First-principles data

Q: What does HSEsol give for a neutral Se vacancy (site 2 of 3) in Y4Se5Te in C2/m (30-atom cell)?
A: The calculated largest energy gap near the Fermi level is 1.186 eV.

Task: estimate the AM05 result for the neutral carbon interstitial in AlB2-type NbB2 in P6/mmm (24-atom simulation cell).
Answer: electronic density of states near the Fermi level (within about 0.4 eV) 0.298 states/eV per atom

Q: What does PET-OMAD-S (machine-learned potential) give for SrYCuSe3 in Cmcm?
A: The bulk modulus B0 is 49 GPa.

Q: What does HSEsol give for the (110) Ba2GaSn6 surface in Fm-3m (t_film = 14.4 Å) (remark: doubtful: it includes the strain energy of another functional's geometry)?
A: The surface energy per unit area is 0.40 J/m^2.

Q: What does LDA give for In2GeSTe2 in I4mm?
A: The electronic density of states near the Fermi level (within about 0.2 eV) is 0.471 states/eV per atom.

Q: What does GGA-PBEsol give for ZrCoC in P-62m?
A: The formation energy per atom is -0.40 eV atom⁻¹.

Q: What does HSE give for Sr6Te3S2Se in C2?
A: The formation energy per atom is -2.08 eV atom⁻¹.

Q: What does r²SCAN give for a neutral vacant cesium site in Cs2LuAgBr6 in Fm-3m (relative to the pure elements, supercell of 30 atoms)?
A: The formation enthalpy is 5.28 eV.

Task: estimate the r²SCAN result for a neutral vacant antimony site (site 1 of 2) in MgSb4Te7 in P-3m1 (48-atom simulation cell).
Answer: calculated largest energy gap near the Fermi level 0.444 eV and calculated ε(lowest unoccupied) − ε(highest occupied) 0.000 eV

Q: What does HSE give for the (110) PdCuAl2 surface in Fm-3m (t_film = 6.4 Å) (remark: doubtful)?
A: The electronic density of states near the Fermi level (within about 0.2 eV) is 0.294 states/eV per atom.

Task: estimate the r2SCAN+SOC result for tin incorporated on the gallium sublattice (site 2 of 2) in MgScIr4Ga2 in P4/mmm (25% Sn-doped).
Answer: electronic density of states near the Fermi level (within about 0.4 eV) 0.151 states/eV per atom

Q: What does sX-LDA give for the (110) surface of Al2SbBi in I-42d (8.8 Å film)?
A: The calculated energy gap is 0.86 eV.

Task: estimate the optB88-vdW result for a neutral vacant selenium site (next to 1 Pd and 2 Sn) in PdSnSe4 in C2/m (36-atom simulation cell).
Answer: calculated ε(lowest unoccupied) − ε(highest occupied) 0.116 eV

Task: estimate the r2SCAN+rVV10 result for a neutral vacant tin site (site 1 of 2) in Sn4PtSe10 in P-3m1 (45-atom simulation cell) (remark: doubtful: the cell's symmetry or starting geometry may have kept it from a lower structure).
Answer: average outward displacement of the defect's nearest neighbors -0.056 Å and maximum change in position of a host atom 0.930 Å

Task: estimate the rVV10 result for HfTi5Te18 in P1.
Answer: average bond length from Ti to its 8 closest atoms 2.966 Å

Q: What does r2SCAN+D3(BJ)-ATM give for Ga2BP3 in P3m1 (remark: doubtful)?
A: The conduction-band effective mass is 0.38 m_0.